Simulation summary

crystal & space group & system & functional & remark & IP [eV] & measured \\
\hline
In$_{2}$Al$_{2}$BAs$_{5}$(010) slab & No. 8 & slab thickness = 6.0 Å & DFT-PBEsol & - & 5.1 & - \\
Sc3InAlN5 & I4mm & (110) surface, 8.8 Å film & DFT (LDA) & - & 4.1 & - \\
GaAlNAs(11-20) slab & No. 156 & slab thickness = 3.5 Å & DFT-PBEsol & - & 5.4 & - \\
wurtzite gallium monoarsenide(11-20) slab & No. 186 & slab thickness = 6.0 Å & PW91 & - & 5.4 & GaAs (F-43m): ionisation energy 5.5 eV (photoemission threshold) \\
MgCdSe2 & I-42d & (110) surface, 4.2 Å film & DFT-PBE & - & 6.1 & - \\
As4S3Se3 & Cm & sheet, 1 layer & DFT (LDA) & doubtful & 5.4 & - \\
rutile germanium(IV) oxide(001) slab & No. 136 & slab thickness = 5.8 Å & DFT-PBE & - & 8.1 & - \\
WSTe & No. 164 & nanosheet, 1-layer slab & PW91 & doubtful & 4.4 & - \\
ordered Hf$_{0.5}$Zr$_{0.5}$S$_{2}$ & - & nanosheet & DFT-PBEsol & - & 6.3 & - \\
InGaAlAs$_{3}$(11-20) slab & No. 156 & slab thickness = 8.3 Å & hybrid DFT (HSE06) & - & 5.5 & - \\
SnGe$_{2}$O$_{6}$(001) slab & No. 15 & slab thickness = 5.3 Å & DFT (LDA) & - & 7.4 & - \\
Ga$_{2}$AlAs$_{3}$(11-20) slab & No. 156 & slab thickness = 4.0 Å & PBE+D3(BJ) & - & 5.3 & - \\